{"formula": "O vacancy with added 2 F near the interface of Si4O5N2 on Si(001)", "case": "0.3 angstroms inside the Si4O5N2 (amorphous) from interface 1", "xc": "DFT-r2SCAN", "remark": "one site in one model; not checked against measurements", "binding energy (positive if bound) relative to 2 separate atoms of interstitial F 4.7 Å into the amorphous Si4O5N2 (Fermi level at the VBM of Si) [eV]": 3.17, "binding energy (positive if bound) relative to 2 separate atoms of interstitial F 4.7 Å into the amorphous Si4O5N2 (Fermi level at mid-gap of Si) [eV]": 2.41, "binding energy (positive if bound) relative to 2 separate atoms of interstitial F 4.7 Å into the amorphous Si4O5N2 (Fermi level at the CBM of Si) [eV]": 1.65}